Computed values

With r²SCAN+rVV10, we obtain for Fr2CrAs2 (Ibam) a Cr 3d electron count per atom (filled states) of 4.9, a centroid of the occupied Cr 3d PDOS (EF = 0) of -2.26 eV, an As 4s electron count per atom (filled states) of 1.7, a centroid of the occupied As 4s PDOS (EF = 0) of -10.45 eV, an As 4p electron count per atom (filled states) of 4.1 and a centroid of the occupied As 4p PDOS (EF = 0) of -2.20 eV.
With r2SCAN meta-GGA, we obtain for MgPd4Ga3 (R-3m) a Pd 4d electron count per atom (filled states) of 9.4, a centroid of the occupied Pd 4d PDOS (EF = 0) of -3.66 eV, a Ga 4s electron count per atom (filled states) of 1.1, a centroid of the occupied Ga 4s PDOS (EF = 0) of -7.54 eV, a Ga 4p electron count per atom (filled states) of 2.3 and a centroid of the occupied Ga 4p PDOS (EF = 0) of -3.93 eV.
Calculations on Hf3Mn2Ga4 (C2/m) with r2SCAN meta-GGA yield a Hf 5d electron count per atom (filled states) of 3.1, a centroid of the occupied Hf 5d PDOS (EF = 0) of -2.44 eV, a Mn 3d electron count per atom (filled states) of 5.6, a centroid of the occupied Mn 3d PDOS (EF = 0) of -2.84 eV, a Ga 4s electron count per atom (filled states) of 1.1 and a centroid of the occupied Ga 4s PDOS (EF = 0) of -7.23 eV.
Calculations on (NHXeSF5)(AsF6) (P-1) with r²SCAN+rVV10 yield a F 2p electron count per atom (filled states) of 5.4 and a barycentre of the filled part of the F 2p band referenced to the valence band edge Ev of -3.42 eV.
Calculations on EuMnBi2 (I4/mmm) with r²SCAN+rVV10 yield a Eu 5d electron count per atom (filled states) of 1.7, a Eu 4f electron count per atom (filled states) of 6.9, a centroid of the occupied Eu 4f PDOS (EF = 0) of -0.21 eV, a Mn 3d electron count per atom (filled states) of 5.5, a centroid of the occupied Mn 3d PDOS (EF = 0) of -3.82 eV and a Bi 6s electron count per atom (filled states) of 1.7.
Calculations on TaNiTe2 (Pmna) with r²SCAN+rVV10 yield a Te 5p electron count per atom (filled states) of 4.2 and a centroid of the occupied Te 5p PDOS (EF = 0) of -3.77 eV.
Calculations on Na3Fe2S4 (Pnma) with r2SCAN meta-GGA yield a Fe 3d electron count per atom (filled states) of 6.3, a barycentre of the filled part of the Fe 3d band referenced to the valence band edge Ev of -3.32 eV, a S 3p electron count per atom (filled states) of 5.1 and a barycentre of the filled part of the S 3p band referenced to the valence band edge Ev of -2.57 eV.
With r²SCAN+U, we obtain for K2NaPuF6 (P21/c) a K 3p electron count per atom (filled states) of 6.0, a barycentre of the filled part of the K 3p band referenced to the valence band edge Ev of -13.76 eV, a Pu 6d electron count per atom (filled states) of 0.9, a barycentre of the filled part of the Pu 6d band referenced to the valence band edge Ev of -5.57 eV, a Pu 5f electron count per atom (filled states) of 5.2 and a barycentre of the filled part of the Pu 5f band referenced to the valence band edge Ev of -0.40 eV.